Computed values

HSE06 ΔSCF on r²SCAN+rVV10 geometries run on fluorinated monoclinic HfO2(-111) surface (18.3 F/nm²), surface Hf atom (bonded to 3 O and 3 F, and to N of the adsorbate; 2.2 Å below the adsorbate-free surface's top heavy atom) beside intact adsorbed aniline, surface coverage 0.76 nm⁻² (remark: its lab check passed, but had no case like this; the surface is metastable, as it has a lower form; its calibration, in a metal, may not carry over; a bond of the surface opens; less sure, as electrons probably drifted into a level that the hole pulls down; less sure for a transition metal in a compound) finished: Hf 4f7/2 binding energy (referenced to the vacuum level of the adsorbate-free surface, calibrated to one measured line) = 24.56 eV
rev-vdW-DF2//r²SCAN+rVV10 run on a-SiO2 (4.1 OH/nm²), reaction APTES → SiC9H23NO3(H)* (in which the surface's O-H bond parts, with what it took from the surface in brackets; APTES = (3-aminopropyl)triethoxysilane), simulation cell cross-section 1.45 nm² (remark: not checked against measurements; one patch of a glass that a learned potential made; the slab has a lower form) finished: reaction energy from the separated reactants to the adsorbed products = -1.92 eV
r²SCAN molecular dynamics run on C(0001) (graphite), one impact of a neutral 14 eV Ar atom, configuration of maximum force on the projectile, approach at 45° from perpendicular, extrapolated incoming path passing two first-layer C atoms at 2.00 and 1.01 Å, target temperature 0 K (remark: one trajectory, not a mean) finished: projectile force F_proj = 13.4 eV/Å, projectile–C nearest-neighbor distance = 2.04 Å, height of the topmost host atom minus that of the projectile = -1.65 Å, kinetic energy of the projectile = 6.80 eV
LAK on r²SCAN geometries run on beta-Ga2O3 (C2/m) containing 1.6×10²¹ molybdenum atoms per cubic centimeter in place of 4.17% of its gallium atoms, ordered array of neutral impurities, 6 nearest-neighbor O, pure host's r2SCAN lattice, spin-orbit coupling neglected (remark: not checked against measurements) finished: calculated mean energy of the second-lowest majority-spin impurity band in the gap (above the valence band edge) = 2.62 eV, calculated bottom of the second-lowest majority-spin impurity band in the gap (above the valence band edge) = 2.54 eV, calculated top of the second-lowest majority-spin impurity band in the gap (above the valence band edge) = 2.67 eV, filling of the second-lowest majority-spin impurity band in the gap = 100 %, share on Mo of the second-lowest majority-spin impurity band in the gap = 79 %, fraction of the second-lowest majority-spin in-gap impurity band localized on the neighbors of Mo = 15 %
HSE06 + Boltzmann transport with a constant mean free path run on CaAu2 (#74), r²SCAN geometry, a < b < c setting (remark: not checked against measurements) finished: transverse ordinary magnetoresistance Δρ/ρ0 (three-axis mean, B × mean free path = 100 T·nm) = 2.6 %, transverse ordinary magnetoresistance Δρ/ρ0 (three-axis mean, B × mean free path = 1000 T·nm) = 49 %, relative resistivity change from orbital motion in a longitudinal magnetic field, averaged over three axes at Bℓ = 100 T nm = 1.5 %, relative resistivity change from orbital motion in a longitudinal magnetic field, averaged over three axes at Bℓ = 1000 T nm = 24 %
r²SCAN+rVV10 on rescaled r²SCAN geometries run on TiSi2 (#70), interstitial H atom (H_i), in equilibrium with H2 at 1 bar, compound phases excluded (remark: not checked against measurements) finished: log₁₀ solubility of H (H/host atomic ratio) at 100 °C = -10.4, log₁₀ solubility of H (H/host atomic ratio) at 400 °C = -7.2, log₁₀ solubility of H (H/host atomic ratio) at 800 °C = -5.7
transition-state theory on RPBE-D3(0) on r²SCAN+rVV10 geometries run on one He atom on free-standing monolayer h-BN with a six-atom hole (one ring) whose 6 rim atoms each carry one H (remark: not checked against measurements; rough, by a factor of ten or more; no tunnelling) finished: log10 k (through-sheet barrier-crossing rate k in s⁻¹ per opening, from gas at 1 bar, 25 °C) = 1.1, log10 k (through-sheet barrier-crossing rate k in s⁻¹ per opening, from gas at 1 bar, 400 °C) = 4.4
r²SCAN run on Al (#225), decohesion at a (111) layer of yttrium atoms substituting for aluminum, Y areal density 3.63 nm⁻², i.e. 1 per 4 in-plane primitive cells, uncharged cell, interlayer spacing 2.30 Å at the cut finished: decohesion energy without relaxation at a separation of 2.2 Å beyond the equilibrium interplanar spacing = 1.621 J m-2, rigid separation energy in the large-separation limit = 1.826 J m-2
HISS run on amorphous indium gallium zinc oxide (In:Ga:Zn = 1:3:6 in atomic ratio) with interstitial chlorine, at a site where it rests at charge -1 as a chloride ion, with Cl bonded to In at 2.46 Å, Zn at 2.50 Å, Zn at 2.53 Å, Zn at 2.73 Å, Fermi level at the conduction band minimum, against ½Cl2 (remark: a learned potential made the glass; not checked against measurements; one site in one model) finished: formation energy of the defect in the -1 charge state = -2.00 eV
r²SCAN run on low-density amorphous InGaZnO4 (4.75 g/cm³), Zn atom (bonded to 4 O; 3.52 Å from the defect) at an O vacancy (charge +2; the missing O was bonded to 1 In and 2 Ga; nearest metals In at 2.5 Å, Ga at 2.6 Å, Ga at 2.8 Å, Zn at 3.3 Å and Zn at 3.3 Å) (remark: not checked against measurements; a learned potential made the glass; without the cell's charged background, about 0.2 eV higher per unit of positive charge; with the core hole its sign may differ) finished: ΔEB(Zn 1s, initial state) with respect to the pristine-film Zn average = 0.22 eV, initial-state ΔBE(Zn 1s) vs. the same atom without the defect = 0.01 eV
LAK on r²SCAN geometries run on glassy Ga2O3, O atom (bonded to 3 Ga; 3.15 Å from the defect) at an O vacancy (charge +2; the missing O was bonded to 3 Ga; nearest metals Ga at 2.1 Å, Ga at 2.4 Å, Ga at 3.0 Å, Ga at 3.2 Å and Ga at 3.5 Å) (remark: such values missed their lab check; a learned potential made the glass; the structure isn't a minimum in HSE06; includes a lasting rearrangement of the glass) finished: oxygen-17 quadrupolar coupling C_Q = 5.15 MHz
transition-state theory on rev-vdW-DF2//r²SCAN+rVV10 run on bare Cu(111), reaction Ru(tmm)(CO)3 → Ru(tmm)(CO)2* + CO* (Ru(tmm)(CO)3 = tricarbonyl(trimethylenemethane)ruthenium) at a full inhibitor layer of iodoethane (bound by EtI → C2H5* + I*; 2.7 per nm²), 1.48 nm² cell, gas at 10 Pa (remark: not checked against measurements; from a constrained structure, not a true saddle; the product can fall back, so it assumes a further step that takes 1 s; with estimated vibrations) finished: log10 of the site-normalized net reaction rate in s⁻¹ at 150 °C, with competing channels neglected = -16.8, log10 of the site-normalized net reaction rate in s⁻¹ at 250 °C, with competing channels neglected = -16.1, log10 of the site-normalized net reaction rate in s⁻¹ at 350 °C, with competing channels neglected = -15.6
ωB97M-V//ωB97X-D3(BJ) run on gas-phase dissociation Ga(CH2Ph)Cl2⁻ → Ga(CH2Ph)Cl⁻ + Cl (remark: not checked against measurements) finished: ΔE of dissociation at 0 K = 3.44 eV
harmonic transition-state theory on optB88-vdW//rev-vdW-DF2 run on the reaction CHCHCHCHC* → CHCHCHC* + CH* on Ru(0001) (remark: the same calculation in rev-vdW-DF2 missed its lab check on barriers) finished: log10 of the forward rate coefficient in s⁻¹ at 200 °C = 1.6, log10 of the forward rate coefficient in s⁻¹ at 300 °C = 3.6, log10 of the forward rate coefficient in s⁻¹ at 400 °C = 5.1, log10 of the reverse rate coefficient in s⁻¹ per surface site at 300 °C, for unit coverages of the reacting species = 1.7
HSE06-D3(BJ)//r²SCAN+rVV10 with a ωB97M-V cluster correction run on hydrogen-passivated (2×1) reconstruction of the germanium (001) surface, outside the reaction site, reaction SiHCl3(g) → SiHCl2* + Cl* (dissociative adsorption; SiHCl2 goes to the Ge atom and Cl to the Si atom) at the two atoms of one dimer (bare Ge and bare Si), periodic surface cell, 2.56 nm² (remark: r2SCAN+rVV10 missed its lab check on barriers) finished: Ea from the adsorbed state = 0.39 eV, ETS relative to separated reactants = -0.21 eV, energy barrier of the reverse step = 2.06 eV, effective energy barrier (largest climb from any state to any later state on the path) = 0.39 eV
ωB97X-D3(BJ) run on gaseous TaCl2Br, name: bromodichlorotantalum (remark: a ground state's spin is unsure) finished: harmonic vibrational frequency of mode 1 of 6 (ascending order) = 45 1/cm, harmonic vibrational frequency of mode 2 of 6 (ascending order) = 63 1/cm, harmonic vibrational frequency of mode 3 of 6 (ascending order) = 88 1/cm, harmonic vibrational frequency of mode 4 of 6 (ascending order) = 276 1/cm, harmonic vibrational frequency of mode 5 of 6 (ascending order) = 396 1/cm, harmonic vibrational frequency of mode 6 of 6 (ascending order) = 402 1/cm